Calculated properties

Within DFT-r2SCAN, YCaC4 [Cmmm] is found to have a density of states within about 0.2 eV of the Fermi level of 0.147 states/eV per atom.
Within DFT-PBEsol, GaAgPd2 [P4/mmm] is found to have a density of states within about 0.2 eV of the Fermi level of 0.293 states/eV per atom, a mean Fermi velocity of 8.617 10⁵ m/s, a shear modulus (Hill average) of 51.61 GPa, a Young's modulus (Hill average) of 139.6 GPa, an elastic constant C11 of 224.8 GPa and an elastic constant C12 of 112.5 GPa.